DFT results

Calculations on TiW<sub>2</sub>Si<sub>2</sub>C<sub>5</sub> in P3m1, no. 156 with WC yield a density of states within about 0.2 eV of the Fermi level of 0.495 states/eV per atom.
Calculations on Ge<sub>2</sub>Si in P-3m1, no. 164 (biaxial ε<sub>∥</sub> = -0.75%, (0001) plane) with GFN1-xTB (tight binding) yield a volume of 23 Å³ per atom.
Calculations on Hf2ZrTe4SSe in Cm with HSE06+D3(BJ) yield a density of states within about 0.4 eV of the Fermi level of 0.155 states/eV per atom and an energy of mixing from Hf2ZrS5Se and Hf2ZrTe5Se in the Cm structure of 11.90 meV/atom.
With DD-r2SCANH, we obtain for GaCuC<sub>4</sub>P<sub>3</sub>N in R3m, no. 160 a calculated band gap of 5.3 eV.
Calculations on RhNaSSe in R3m, no. 160 with DFT-LDA yield an electron effective mass of 0.30 electron masses.
Calculations on AgF<sub>2</sub>H in P6<sub>3</sub>/mmc, no. 194 with RS-DDH yield a calculated band gap of 6.2 eV.
With r2SCAN meta-GGA, we obtain for S1 Se1 Te1 Zn3 in Cc a formation energy of -0.8 eV per atom.
Calculations on Gd2MnCo2 in Immm with MS-B86bl yield a density of states within about 0.2 eV of the Fermi level of 0.926 states/eV per atom, a spin polarisation near the Fermi level of 52.60 % and a largest spin moment on one atom of 7.107 μB.
Calculations on ordered PbSnSeS<sub>0.5</sub>Te<sub>0.5</sub> in Cm, no. 8 (biaxial ε<sub>∥</sub> = +1%, (001) plane) with HSE06 hybrid DFT yield a lattice constant a of 14.58 Å, a lattice constant b of 4.367 Å, a lattice constant c of 7.440 Å, a density of 6.878 g/cm³, a shortest distance from Pb to its first shell of neighbours of 2.905 Å and a longest distance from Pb to its first shell of neighbours of 3.340 Å.
Calculations on K<sub>4</sub>H<sub>2</sub>ClBr in P2/m, no. 10 (P = 4 GPa) with r2SCAN meta-GGA yield a calculated band gap of 4.6 eV.
With DFT (PBEsol), we obtain for In<sub>6</sub>Au<sub>2</sub>AgNi<sub>3</sub> in R-3, no. 148 (biaxial ε<sub>∥</sub> = +4.5%, (0001) plane) a volume of 21 Å³ per atom.
With r2SCAN meta-GGA, we obtain for Au<sub>3</sub>Sr<sub>2</sub>Si in R-3m, no. 166 a volume of 22 Å³ per atom.
With HSE06 hybrid DFT, we obtain for ordered Si<sub>0.5</sub>Ge<sub>0.5</sub>O<sub>2</sub> in C2/c, no. 15 a calculated band gap of 6.2 eV.
With DD-RSH-CAM, we obtain for ordered Sc<sub>0.25</sub>Al<sub>0.75</sub>N in P3m1, no. 156 (biaxial ε<sub>∥</sub> = -0.5%, (0001) plane) a calculated band gap of 5.0 eV.
Calculations on BiIn<sub>2</sub>Au<sub>2</sub>Sb in R3m, no. 160 with SevenNet-l3i5 (machine-learned potential) yield a volume of 27 Å³ per atom.
With DFT (PBEsol), we obtain for NiRu<sub>2</sub>Nb in P4/mmm, no. 123 a lowest optical phonon at the zone centre (negative if imaginary) of 163.0 cm⁻¹.
Calculations on Co2Ni3Ag in P4/mmm (+0.75% biaxial strain in the (001) plane) with SevenNet-0 (machine-learned potential) yield a lowest optical phonon at the zone centre (negative if imaginary) of 68.62 cm⁻¹.
With mBEEF, we obtain for TiHfCN in P-6m2, no. 187 a calculated band gap of 0.0 eV.
Calculations on BeAg2TiO4 in I-42m with SevenNet-l3i5 (machine-learned potential) yield a volume of 12 Å³ per atom.
With HSE06+D3(BJ), we obtain for TiVTaS6 in P3m1 a magnetic moment of 0.1 μB per atom.
With r2SCAN meta-GGA, we obtain for Al<sub>2</sub>GaAs<sub>3</sub> in Imm2, no. 44 (P = 1 GPa) a lattice constant a of 3.997 Å, a lattice constant b of 11.99 Å, a lattice constant c of 5.647 Å, a density of 4.278 g/cm³, a mean distance to the nearest neighbour of 2.445 Å and a shortest distance from Al to its first shell of neighbours of 2.445 Å.
Calculations on CuYSe<sub>2</sub> in C2/m, no. 12 with DFT (PBEsol) yield an electron effective mass of 0.69 electron masses.
Calculations on SnPb<sub>2</sub>STe<sub>2</sub> in P3m1, no. 156 with DFT (PBEsol) yield a lowest optical phonon at the zone centre (negative if imaginary) of 32.07 cm⁻¹.
With MS-B86bl, we obtain for Al<sub>7</sub>As<sub>2</sub>Sb<sub>5</sub> in R3m, no. 160 (remark: doubtful: it includes the strain energy of another functional's geometry) a formation energy of -0.2 eV per atom.